Simulation summary

a mean-field microkinetic model on r²SCAN+rVV10//rev-vdW-DF2 (worse than guessing on published processes) gives thermal atomic layer deposition of Co on Co(0001) using bis(ethylcyclopentadienyl)cobalt followed by N2O (doses: 10 Pa for 2 s then 100 Pa for 10 s, with 5 s purges) (remark: this model missed its lab check; the model has no sink for the precursor's carbon, so any that stays limits growth; saturation is unsure, as dense layers rebuild the surface; self-limited growth) a net per-cycle Co growth at 400 °C of 1.2 atoms/nm².